{"formula": "BaLaPd2P2 (11-20) surface", "sg": "P-3m1, No. 164", "case": "8.4 Å thick", "xc": "r2SCAN+SOC", "vacuum work function [eV]": 3.5}
{"formula": "Rb2IrO2F4 (110) surface", "sg": "C2/m, No. 12", "case": "5.2 Å thick", "xc": "PBEsol", "vacuum work function [eV]": 3.9}
{"formula": "ZrRhGa", "sg": "P-62m, No. 189", "case": "point defect Sc_{Zr}, 11.1% Sc doping", "xc": "HSE06", "remark": "doubtful: the cells may differ in a second way, such as a distortion that only some of them made, so their differences needn't come from the stated change", "density of states within about 0.4 eV of the Fermi energy [states/eV per atom]": 0.437}
{"formula": "MnGa2O4", "sg": "C2/m, No. 12", "xc": "LDA", "remark": "not the ground state", "magnetic moment [μB per atom]": 0.7}
{"formula": "NbRhPt3", "case": "(001) film, about 8 Å thick ({110} on the underlying tetragonal axes), with Ti for the outermost Nb", "xc": "PBEsol", "vacuum work function [eV]": 5.0}
{"formula": "PtAg8", "sg": "I4/mmm", "xc": "r2SCAN+D3(BJ)+SOC", "remark": "doubtful: it includes the strain energy of another functional's geometry", "formation energy per atom [eV atom⁻¹]": 0.0}
{"formula": "CaY3Bi4", "sg": "P2/c", "case": "(110) surface, 11.2 Å film", "xc": "r2SCAN+SOC", "vacuum work function [eV]": 4.1}
{"formula": "MoMn2Ga (110) surface", "sg": "P4/mmm, No. 123", "case": "8.4 Å thick", "xc": "r²SCAN", "remark": "doubtful", "density of states within about 0.2 eV of the Fermi energy [states/eV per atom]": 0.681, "spin polarization near EF [%]": 3.61, "maximum spin magnetic moment on a single atom [Bohr magnetons]": 3.716}
{"formula": "PtSTe", "sg": "C2/m", "case": "neutral S-on-Te antisite, 36-atom cell, from the pure elements", "xc": "SOGGA11", "remark": "doubtful: it includes the strain energy of another functional's geometry", "formation enthalpy [eV]": 0.6}
{"formula": "Ca2Pt4NiGe3", "sg": "P-4m2, No. 115", "case": "point defect V_{Ca}⁰, 30-atom supercell, referenced to the pure elements", "xc": "HSE06", "remark": "doubtful: it includes the strain energy of another functional's geometry", "formation enthalpy [eV]": 3.5}
{"formula": "TiCu2Al", "sg": "Fm-3m, No. 225", "case": "point defect Ta_{Ti}, 1-in-8 replacement", "xc": "r2SCAN+rVV10", "remark": "doubtful: it includes the strain energy of another functional's geometry", "substitutional energy [eV]": 1.1}
{"formula": "Ba2CdAsBi (100) surface", "sg": "Cmc2_1, No. 36", "case": "4.7 Å thick", "xc": "r²SCAN", "EA [eV]": 1.4}
{"formula": "ZrBi", "sg": "P213", "case": "(001) surface, 5.8 Å film", "xc": "r2SCAN+rVV10+SOC", "remark": "doubtful: it includes the strain energy of another functional's geometry", "surface formation energy [J/m²]": 0.6}
{"formula": "Ag2CdI4", "sg": "I-42m", "case": "(101) surface, 11.3 Å film", "xc": "PBEsol", "surface formation energy [J/m²]": 0.1}
{"formula": "MnCo3", "sg": "I4/mmm", "case": "(100) surface, 5.2 Å film", "xc": "HSEsol", "calculated Eg [eV]": 0.0}
{"formula": "NiSi2", "sg": "I4/mmm, No. 139", "case": "point defect Ni_{Si}⁰, 24-atom supercell at -0.75% (001) epitaxial strain", "xc": "LDA", "density of states within about 0.4 eV of the Fermi energy [states/eV per atom]": 0.310}
{"formula": "Pb3O4", "sg": "P4_2/mbc, No. 135", "case": "point defect Te_{Pb} (3-fold site), 1-in-12 replacement", "xc": "HSE06", "calculated widest DOS gap near the Fermi level EF [eV]": 2.099, "calculated energy of the lowest unoccupied state relative to the highest occupied state [eV]": 2.099, "experiment": "undoped Pb3O4 (red lead, P42/mbc): band gap = 2.14 eV"}
{"formula": "Y3Sc2Sb3", "sg": "P6_3/mcm, No. 193", "xc": "r2SCAN+SOC", "density of states within about 0.4 eV of the Fermi energy [states/eV per atom]": 0.763}
{"formula": "SrTaNO2", "sg": "Pmc21", "xc": "AM05", "formation energy per atom [eV atom⁻¹]": -2.6}
{"formula": "CsSnSe3 (100) surface", "sg": "P-1, No. 2", "case": "5.9 Å thick", "xc": "HSE06", "EA [eV]": 2.9}
{"formula": "Ni7PtAl4", "sg": "Pm, No. 6", "xc": "PET-OMat-S (machine-learned potential)", "arithmetic mean of the Voigt and Reuss shear moduli [GPa]": 64.37, "VRH Young's modulus [GPa]": 172.1, "maximum phonon frequency at Γ (simulation cell) [cm⁻¹]": 364.8, "excess enthalpy over a mechanical mixture of Pnma Pt2Al and Pnma Ni2Al [meV per atom]": -2.307, "Voigt-Reuss-Hill Poisson ratio ν_VRH": 0.337, "longitudinal sound velocity vl (polycrystalline) [km/s]": 5.636}
{"formula": "Cu2Sb-type MnAlGe", "case": "point defect Ni_{Al}, 1-in-8 replacement", "xc": "HSE06", "density of states within about 0.4 eV of the Fermi energy [states/eV per atom]": 0.261, "spin polarization near EF [%]": -10.67, "total magnetization of the cell [Bohr magnetons]": 29.62, "maximum spin magnetic moment on a single atom [Bohr magnetons]": 3.876}
{"formula": "hexagonal ZrO (10-11) surface", "case": "7.8 Å thick", "xc": "HSE12", "vacuum work function [eV]": 3.1}
{"formula": "VSiTe", "sg": "P4/nmm, No. 129", "case": "2D sheet, layer count 3", "xc": "PBEsol+DMFT", "largest long-lived d-shell local moment in the paramagnetic state [Bohr magnetons]": 0.334, "maximum instantaneous local moment of a d shell [Bohr magnetons]": 1.899, "quasiparticle mass enhancement factor m*/mb": 1.320}